First-principles data

At the HSE06+D3(BJ) level, XeCl4 [I4/m, #87] (at 4 GPa) shows a theoretical direct gap E_g,dir of 3.156 eV and a directionally averaged hole effective mass (harmonic mean) of 1.248 m₀.
According to PET-OMat-S (machine-learned potential), Ag2CuIn2 [C2/m, #12] has a ΔH_f of 0.0 eV per atom.
According to AM05, Fe2CoNiGe8 [Immm, #71] has a net magnetization of 0.1 μ_B/atom.
At the r2SCAN meta-GGA level, BaWO4 [I41/amd] shows a theoretical direct gap E_g,dir of 4.957 eV.
At the PET-MAD-S 1.6+D3(BJ) (machine-learned potential) level, ordered Ge1.5Si1.5N4 [R3, #146] (-0.75% biaxial strain in the (0001) plane) shows a volume of 10 Å^3/atom.
At the r2SCAN meta-GGA level, L10 iron palladium shows a volume of 14 Å^3/atom.
According to PET-OMat-S (machine-learned potential), Ti2Ru8Zn3InGa2 [I4/mmm] has a ΔH_f of -0.2 eV per atom.
According to DFT (PBEsol), AlAsS2 [P2/c, #13] has a volume of 19 Å^3/atom.
According to r2SCAN meta-GGA, TaRuCo2 [P4/mmm, #123] (+1.2% uniaxial strain along [100]) has a volume of 13 Å^3/atom.
According to DFT (PBEsol), NiAu5 [P2/m, #10] has an electronic density of states near the Fermi level (within about 0.2 eV) of 0.477 states/eV per atom.
According to SCAN, Pb2CdSeO6 [Fm-3m, #225] has a ΔH_f of -1.0 eV per atom.
Measurements on InSe (phase not stated) find a band gap of 1.2 eV (approximate). At the rVV10 level, InSe (indium monoselenide) [P63/mmc, #194] (started as wurtzite) shows a theoretical E_gap of 0.0 eV.